[DFT-PBE] CoPtNi6Si8 (space group No. 6) (remark: doubtful: it includes the strain energy of another functional's geometry): energy of mixing from PtNi3Si4 and CoNi3Si4 in the Pm structure = -4.600 meV/atom
[SevenNet-0 (machine-learned potential)] Nb2CO (space group No. 187): volume = 11.4 Å³ per atom
[DFT-PBE] Ta5NbN3 (space group No. 8): formation energy = -0.93 eV per atom
[DFT-PBE] Ga2PSb (space group R3m), S substituting for P (site 1 of 2), 25% S: lattice constant a = 4.208 Å, lattice constant c = 40.32 Å, mean distance from the doped site to its 4 nearest neighbours = 2.475 Å, change in volume per atom = 1.852 %
[DFT (LDA)] Al5PAs2Sb2 (space group No. 8), neutral As-on-Al antisite (next to 3 As and 1 Sb), vs. pure elements, 30 atoms/cell (remark: doubtful: it includes the strain energy of another functional's geometry): formation energy = 1.95 eV
[DFT (LDA)] GaPN2O (space group Cm) (remark: doubtful: it includes the strain energy of another functional's geometry): formation energy = -1.13 eV per atom
[DFT-PBE] orthorhombic CaTiO3(001) slab (space group No. 62), 8.0 Å thick film: electron affinity = 3.90 eV
[DFT-PBEsol] ordered Si0.5Ge0.5(0001) slab (space group No. 194), film thickness: 6.4 Å, termination: H: distance between the film's outermost nuclei other than H = 3.886 Å, shortest distance between two atoms other than H = 2.341 Å
[SevenNet-0 (machine-learned potential)] MgZn2S2Se (space group P3m1), neutral S vacancy (next to 4 Zn), 24-atom cell, from the pure elements: formation energy = 3.67 eV
[DFT-PBEsol] ordered Sn0.25Si0.75 (space group No. 51), neutral vacancy on the Sn sublattice, in the silicon-rich limit, using a cell of 32 atoms (remark: doubtful: it includes the strain energy of another functional's geometry): formation energy = 1.26 eV
[DFT-PBEsol] ZnTe, thin film exposing the (10-10) face, ≈11 Å thick, Te → O substitution at the outermost Te sites: electron affinity = 4.44 eV
[DFT-r2SCAN] ordered HgS0.5Se0.5 (space group No. 156): calculated gap between filled and empty levels = 0.000 eV, calculated widest gap near the Fermi level = 0.224 eV
[DFT-PBE] MgSnSTe(11-20) slab (space group No. 160), 18.3 Å thick film: electron affinity = 3.66 eV
[HSE06@PBE] BiAsO4(001) slab (space group No. 88), 8.9 Å thick film: calculated smallest direct gap = 4.026 eV
[DFT-PBEsol] BAl2As2Sb(100) slab (space group No. 44), 7.8 Å thick film: ionization potential = 5.26 eV
[DFT-PBE] Ga2AlP2As (space group P3m1), Si substituting for P (next to 3 Al and 1 Ga), 1 in 8: lattice constant a = 3.955 Å, lattice constant c = 9.736 Å, mean distance from the doped site to its 4 nearest neighbours = 2.420 Å, change in volume per atom = 0.970 %
[DFT (LDA)] diamond-cubic Ge (space group Fd-3m), B substituting for Ge, 1 in 54 (remark: doubtful): substitution energy = 0.81 eV
[DFT-PBE] MoN(110) slab (space group No. 139), 4.0 Å thick film: work function = 3.65 eV [measured: MoN (phase not stated): work function = 5.33 eV (capacitor top electrode material)]
[DFT-PBEsol] Hf2NbN3(001) slab (space group No. 71), 19.0 Å thick film: surface energy = 2.97 J/m²
[MACE-MPA-0 (machine-learned potential)] PtCu3 (space group No. 10): volume = 13.0 Å³ per atom
[DFT-PBEsol] TiMoN2 (space group P-6m2), (11-20) surface, 5.7 Å film: surface energy = 2.96 J/m²
[DFT-r2SCAN] MgZn5S6 (space group No. 8), Cu replacing Zn (site 4 of 5), 1 out of 15: net spin moment of the cell = 1 μB, largest spin moment on one atom = 0.379 μB
[DFT-PBEsol] otavite (CdCO3) (space group R-3c), B substituting for C, 25% B (remark: doubtful): net spin moment of the cell = 0.440 μB, largest spin moment on one atom = 0.097 μB
[r2SCAN+D3(BJ)] Cs2LiSbI6 (space group Amm2) (remark: doubtful: it includes the strain energy of another functional's geometry): formation energy = -1.33 eV per atom